Computed values

We ran GGA-PBEsol on a (11-20)-cut slab of PdAuCuSn2 (~9 Å thick, indexed on the ordered crystal's axes, outermost Sn replaced by In) and found that its average distance from each atom to its closest neighbor is 2.664 Å, its distance between the outermost atomic planes is 7.346 Å and its nearest-neighbour separation between a substitutional atom and the host film is 2.647 Å. When a (11-20) slab of MgCd2ZnS4 in R3m (t_film = 8.0 Å) is calculated with HSE, the average distance from each atom to its closest neighbor is 2.393 Å, the extent of the slab's atomic coordinates along the surface normal is 6.641 Å and the separation of the closest pair of atoms is 2.257 Å. We ran r²SCAN on a (10-10) slab of ScHf2N3 in P-3m1 (t_film = 13.7 Å) and found that its average distance from each atom to its closest neighbor is 2.153 Å, its extent of the slab's atomic coordinates along the surface normal is 12.63 Å and its separation of the closest pair of atoms is 1.952 Å. We ran r²SCAN on a (100) slab of YNi2SiP in I4mm (t_film = 3.9 Å) and found that its average distance from each atom to its closest neighbor is 2.304 Å, its extent of the slab's atomic coordinates along the surface normal is 2.460 Å and its separation of the closest pair of atoms is 2.205 Å. When a (110) slab of Mg2Hf2Ti in I4/mmm (t_film = 6.4 Å) is calculated with r²SCAN, the average distance from each atom to its closest neighbor is 2.938 Å, the extent of the slab's atomic coordinates along the surface normal is 4.324 Å and the separation of the closest pair of atoms is 2.818 Å. When a sheet of ZnMoO4 in C2/c (2 layers) is calculated with r²SCAN+rVV10, the average distance from each atom to its closest neighbor is 1.829 Å, the distance between the outermost atomic planes is 10.61 Å and the mean interlayer distance is 6.168 Å. When a two-dimensional (2D) nanosheet of HfTeSe4 in P2/m (3-layer slab) is calculated with r²SCAN+D3(BJ), the average distance from each atom to its closest neighbor is 2.697 Å, the distance between the outermost atomic planes is 15.54 Å and the mean interlayer distance is 6.173 Å. When a (100) slab of Y2Al3Si2 in C2/m (t_film = 19.8 Å) is calculated with r²SCAN, the average distance from each atom to its closest neighbor is 2.649 Å, the extent of the slab's atomic coordinates along the surface normal is 18.37 Å and the separation of the closest pair of atoms is 2.365 Å.